Computed values

monoclinic Au3AgSr2 (space group Cm, no. 8) was studied in r²SCAN, where its imaginary part of the interband dielectric function at 0.5 eV equals 57, its imaginary part of the interband dielectric function at 0.75 eV equals 28, its imaginary part of the interband dielectric function at 1 eV equals 15, its imaginary part of the interband dielectric function at 1.25 eV equals 10, its imaginary part of the interband dielectric function at 1.5 eV equals 12 and its imaginary part of the interband dielectric function at 2 eV equals 15.
Within r²SCAN, hexagonal In3Ni2Ti3 (space group P-62m, no. 189) is found to have an imaginary part of the interband dielectric function at 3 eV of 15 and an imaginary part of the interband dielectric function at 5 eV of 10.